Calculated properties

formula	case	functional	interatomic distance from tin to the oxygen atom of the leaving ligand in the reactant [Å]	total Wiberg-Mayer bond order to the leaving ligand	relaxed bond force constant k_relaxed for the bond that dissociates [N/m]	QTAIM charge of the leaving ligand in the reactant [e]	electronic dissociation energy to unrelaxed fragments [kJ/mol]
gas-phase reaction SnCl2(thf) → SnCl2 + THF	thf: tetrahydrofuran	PBE0-D3(BJ)	2.333	0.31	60	0.05	92
gas-phase reaction SnCl3(OSiMe3) → SnCl3 + OSiMe3	-	PBE0-D3(BJ)	1.911	0.77	385	-0.59	373
the gas-phase reaction Sn(OH)2 → Sn(OH) + OH	-	PBE0-D3(BJ)	1.989	0.84	290	-0.67	408
gas-phase reaction SnMe3(OSiH3) → SnMe3 + OSiH3	-	PBE0-D3(BJ)	1.987	0.66	279	-0.72	437